formula, space group, case, method, result
orthorhombic GaAlPSb, "Pmm2, No. 25", -, PBEsol, bulk elastic modulus 66 GPa
cubic CsPbF3, Pm-3m, -, r²SCAN+D3(BJ), formation enthalpy -2.78 eV/atom
trigonal InAl2P3, "P3m1, No. 156", -3.6% biaxial strain parallel to (0001), GFN1-xTB (tight binding), cell volume per atom 22.0 Å^3/atom
tetragonal KBaI2Br, "P4/mmm, No. 123", -, SevenNet-0 (machine-learned potential), cell volume per atom 55.1 Å^3/atom
rhombohedral Al2PBi, "R3m, No. 160", -, PET-OMat-S (machine-learned potential), formation enthalpy -0.13 eV/atom
rhombohedral CaTi4S8, "R-3m, No. 166", -, PBE, cell parameter a 6.861 Å; lattice constant c 20.41 Å; calculated density 2.922 g/cm³; nearest-neighbor distance averaged over all atoms 2.463 Å
rhombohedral KNbO3, R3m, -, HSE06, calculated Eg 3.97 eV
hexagonal BiP, "P6_3mc, No. 186", -, MACE-MPA-0 (machine-learned potential), formation enthalpy 0.23 eV/atom